Simulation summary

Within DFT-LDA, AlInN₄ScY (Cm) is found to have an enthalpy of formation of -1.43 eV per atom. Within PET-OMAD-S (machine-learned potential), ordered Cd₀.₂Hg₀.₈Se₀.₆S₀.₄ (P1) is found to have an enthalpy of formation of -0.27 eV per atom. Within optB88-vdW, CrFe₂Rh₃(010) surface (Cmmm) (11.2 Å thick film) (remark: doubtful) is found to have a D(E) averaged from about 0.2 eV below to about 0.2 eV above EF of 1.188 states/eV per atom, a degree of spin polarisation around EF of 7.95 % and a largest local spin magnetic moment μ_spin of 3.131 Bohr magnetons. Within HSE03, a 2D sheet of F₈MgO₂V₂ is found to have a computed widest gap in the density of states around EF of 5.190 eV and a computed ε(lowest unoccupied) − ε(highest occupied) of 5.190 eV. NiSb₂Tb(100) surface (P4/nmm) (4.3 Å thick film) was studied in DFT (PBEsol), where its γ_surf equals 0.97 J m⁻². Within HSE06 hybrid DFT, PtPd2Te6 (P-3m1) is found to have a D(E) averaged from about 0.4 eV below to about 0.4 eV above EF of 0.373 states/eV per atom. A slab cut parallel to the (001) plane of Ni₂Pt (~11 Å thick, outermost Ni replaced by Cu) was studied in HSE06 hybrid DFT (remark: doubtful: the cells may be in different spin or electronic states, so their differences needn't come from the stated change), where its work function equals 4.83 eV. Ag₄CuLiMg₂Sc₈ (Imm2) was studied in r2SCAN meta-GGA, where its mean separation ⟨d⟩ between lithium and its 6 closest neighbors equals 3.028 Å.